With r2SCAN+D3(BJ), we obtain for monoclinic MgHg2Te3(010) surface (space group Cc) (6.9 Å thick) a VBM depth below vacuum of 5.21 eV. Calculations on the (001) surface of Au2Ga5 (space group C2/c) (7.4 Å film) with HSE06 hybrid DFT yield a work function φ of 4.36 eV. Calculations on the point defect Pb_Pt (site 2 of 3) in trigonal PtNiAl3 (space group P3m1) (substituted fraction x = 1/12) with optB88-vdW yield a DOS near E_F (about ±0.4 eV) of 0.230 states/eV per atom. With DFT (PBEsol), we obtain for the point defect Sn_Zr in monoclinic Hf3Zr2C2N3 (space group C2/m) (substituted fraction x = 1/6) a DOS near E_F (about ±0.4 eV) of 0.242 states/eV per atom. Calculations on Na4Ca2Ge2ICl11 (space group P1) (far pair) with CHGNet 0.3.0 (machine-learned potential) yield a pair interaction energy (negative = attractive) of 0.088 eV. With HISS, we obtain for tetragonal Mn2AlSi(110) surface (space group P4/mmm) (4.1 Å thick) a theoretical VBM–CBM gap of 0.00 eV. Calculations on the point defect Se_F (2-fold site) in a sheet of PtOF2 (substituted fraction x = 1/16) with SOGGA (remark: doubtful) yield a CBM depth below vacuum of 7.01 eV. Calculations on monoclinic Sr5N2Se2 (space group C2/m) with r2SCAN meta-GGA yield a conduction-band effective mass of 0.28 m0. Calculations on the (100) surface of LiSr2RuO6 (space group I4/m) (8.2 Å film) with DFT (PBEsol) yield a DOS near E_F (about ±0.2 eV) of 0.468 states/eV per atom, a DOS spin polarization near E_F of 75.86 % and a highest spin moment of any atom of 0.843 μB. Calculations on the (110) surface of Hf5Ru4Ni (space group P4/mmm) (6.8 Å film) with DFT (PBEsol) yield a surface formation energy of 2.33 J/m^2. With r2SCAN meta-GGA, we obtain for orthorhombic Y3CuO (space group Cmcm) a DOS near E_F (about ±0.4 eV) of 0.744 states/eV per atom. Calculations on the neutral point defect V_In in tetragonal Mg6InAl (space group P4/mmm) (32-atom supercell) with DFT-LDA yield a DOS near E_F (about ±0.4 eV) of 0.402 states/eV per atom. With r2SCAN+SOC, we obtain for the neutral point defect Se_I in rhombohedral Mo3Se3I (space group R-3) (28-atom cell, μ_i = μ_i(pure element)) (remark: doubtful: it includes the strain energy of another functional's geometry) a formation enthalpy of 0.20 eV. With HSE06 hybrid DFT, we obtain for the point defect Ge_Bi (11-fold site) in a sheet of CuBi (substituted fraction x = 1/16) (remark: doubtful) an energy of substitution of 0.69 eV. With r2SCAN meta-GGA, we obtain for a neutral Zn-on-Ag antisite in Sc4AgCu2Zn (space group R-3m) (32-atom cell) an average outward relaxation of the first-neighbor shell around the defect of -0.032 Å and a maximum host-atom displacement of 0.033 Å. With optB88-vdW, we obtain for cubic Cs2PoAt6(111) surface (space group Fm-3m) (13.8 Å thick) a CBM depth below vacuum of 4.43 eV. Calculations on monoclinic Ta4Se3S5 (space group Cm) with PET-MAD-S 1.6 (machine-learned potential) (remark: doubtful: it includes the strain energy of another functional's geometry) yield a heat of formation of -1.09 eV atom⁻¹. Calculations on monoclinic Ba2SiO2S2(010) surface (space group P2_1/m) (9.1 Å thick) with MS-PBEl yield a VBM depth below vacuum of 5.45 eV. With DFT (PBEsol), we obtain for Mg6Y2Zr (space group P6/mmm) (remark: without LO-TO splitting) a highest optical phonon frequency at Γ of 289 cm-1. With HSE12, we obtain for Na2Li2HfO4 (space group P-1) an E_onset (α = 10 μm⁻¹) of 6.093 eV, a spectral reflectance at 589 nm of 6.682 %, a real refractive index (589 nm) of 1.697, an imaginary refractive index (589 nm) of 0.000, a real refractive index (193 nm) of 2.111 and an imaginary refractive index (193 nm) of 0.274. With SG4, we obtain for the point defect Al_Ga (next to 4 Cu, 9 Ga and 1 Sc) in monoclinic ScCu5Ga7 (space group Cm) (substituted fraction x = 1/14) a DOS near E_F (about ±0.4 eV) of 0.268 states/eV per atom. With r2SCAN-L, we obtain for SrRh2O6 (space group P-31m) a DOS near E_F (about ±0.4 eV) of 0.539 states/eV per atom, a DOS spin polarization near E_F of -29.48 % and a highest spin moment of any atom of 0.933 μB. Calculations on PtNiRu2 (space group P4mm) with MACE-MPA-0 (machine-learned potential) yield a Voigt–Reuss–Hill shear modulus of 126.5 GPa, an aggregate Young's modulus Y (VRH) of 320.6 GPa, an elastic tensor component C11 of 442.6 GPa, an elastic tensor component C12 of 107.8 GPa, an elastic tensor component C13 of 166.2 GPa and an elastic tensor component C33 of 309.8 GPa. Calculations on LuTaO4 (space group P2/c) with HSE06 hybrid DFT yield a theoretical width of the largest electronic gap close to E_F of 6.084 eV and a theoretical energy of the lowest unoccupied state relative to the highest occupied state of 6.084 eV.